Calculated properties

HSE06 run on rutile TiO2 (P42/mnm), interstitial H, charge 0, spin 1/2, about C1 symmetry, nucleus: O with 3 Ti at 1.88 to 1.98 Å, 1.98 Å from the atom with the most spin finished: isotropic part of the ¹⁷O hyperfine tensor = 7.06 MHz, anisotropic part b of the ¹⁷O hyperfine interaction (A∥ = a_iso + 2b) = -3.66 MHz, ¹⁷O quadrupolar coupling constant C_Q = 1.21 MHz, EFG asymmetry parameter η = 0.88, Voronoi spin population of the atom = 0.019 electrons, spin-up minus spin-down s occupation in the atom's PAW sphere = -0.001 electrons
transition-state theory on CCSD(T)//PBE0-D3(BJ) with Lindemann falloff run on gas-phase reaction SiHBr3 → SiBr2 + HBr (remark: the same calculation in ωB97M-V missed its lab check on main-group rates) finished: log10(k/s⁻¹) at 300 °C and 100 Pa N₂ = -9.8
rev-vdW-DF2 run on step in which adsorbed CH₃C(CH)(CH₃)NH₂ and adsorbed O react to give adsorbed CH₃C(C)(CH₃)NH₂ and adsorbed OH on Ru(0001) finished: d(C–H) at the transition state for the bond being cleaved = 1.45 angstrom, TS H···O distance (bond formation) = 1.30 angstrom, magnitude of the TS imaginary frequency with the slab atoms held fixed = 1494 cm-1, net Bader charge of the adsorbate at the transition state = -0.98 e, ZPVE correction to the forward barrier height = -0.13 eV
RPBE run on interstitial C at the asymmetric 48.9° grain boundary (1 -4 0)/(-10 -2 7) (Σ51) in bcc Mo, site ranked 64 of 123 from the most stable by a learned potential, 0.81 solute atoms per nm² (remark: not checked against measurements) finished: segregation energy, E_seg = E(segregated) − E(most stable site in bulk Mo) = -0.85 eV
r²SCAN-D4//ωB97X-D3(BJ) run on gas-phase dissociative ionization e⁻ + Mo(NtBu)Me2 → Mo(NtBu)Me + CH3⁺ + 2 e⁻ (remark: not checked against measurements) finished: thermochemical threshold E_th(0 K) = 12.64 eV
r2SCAN run on monoclinic HfO₂ (P2₁/c), oxygen vacancy, 4-fold Hf-coordinated O site, mean distance 2.20 Å, total magnetic moment 0 μB for q = 0 and 1 μB for q = -1 (remark: such values missed their lab check) finished: lattice relaxation energy in charge state 0, starting from the relaxed structure of charge state -1 = 0.72 eV, electron–phonon coupling strength (Huang–Rhys factor) in charge state 0, from the geometry of charge state -1 = 19, effective phonon frequency ħΩ for charge state 0 in the 0/-1 configuration coordinate diagram = 28 meV, effective phonon frequency ħΩ for charge state -1 in the 0/-1 configuration coordinate diagram = 26 meV
PBEsol run on non-polar orthorhombic (Pbcn) HfO2 with Y on 6.25% of the cation sites and compensating vacancies on 1.56% of the O sites, with the dopants filling adjacent cation planes in turn, normal to the polar phase's b axis, stress-free, Hf30Y2O63 cell (remark: not checked against measurements) finished: ΔE vs. Pca2_1 = 83.2 meV per formula unit
RPBE//r²SCAN+rVV10 run on rearranged OH-terminated amorphous SiO₂ with 1.4 OH/nm² replaced by F, surface unit cell of 1.45 nm² (remark: one patch of a glass that a learned potential made) finished: change in the vacuum level from the unmodified surface, with potentials aligned deep in the slab = 0.38 eV